At the HSE06 level, F1 Ga1 O1 (P4_12_12) shows a complexity factor of the holes in HSE06 of 1.2, a hole mass in HSE06, in the lightest direction of 2.58 mₑ, a hole mass in HSE06, in the heaviest direction of 12.33 mₑ, a least vertical distance from the holes' band to the next, near its edge, in HSE06 of 0.05 eV, an assured complexity factor of the holes in HSE06 of 1.2 and an assured density-of-states mass of the holes in HSE06 of 3.27 mₑ.
At the r2SCAN level, the (101) facet of F1 Li1 O6 Sr1 Ta2 (Imma) (remark: may be polar) shows a surface energy of 1.3 J/m2.